the intermetallic CrIr₃ (111) surface in Pm3̄m, No. 221 (treated as non-magnetic) was studied in GGA-PBE, where its surface energy equals 2.38 J/m2.

Within r2SCAN meta-GGA, a (001)-oriented surface of SrAl₂Si₂ (strontium aluminum silicide) in I4/mmm, No. 139 is found to have a surface energy of 0.56 J/m2.